Computed values

Calculations on PbIn4Sr3 (Cmcm) with r2SCAN+rVV10 yield a density of 6.22 g/cm³, an energy above competing phases of 14 meV/atom, a cohesive energy of 3.08 eV/atom and a states at Fermi level of 0.19 per eV per atom. Calculations on AlRe2B (Cmcm) with r2SCAN yield a volume of 11.9 Å³/atom. Calculations on SbAsO4 (P2_1/m) with rev-vdW-DF2 yield a density of 4.81 g/cm³ and an energy above competing phases of 2 meV/atom. With r2SCAN+rVV10, we obtain for ZnHgBO3 (Cm) an energy of formation of -1.66 eV/atom.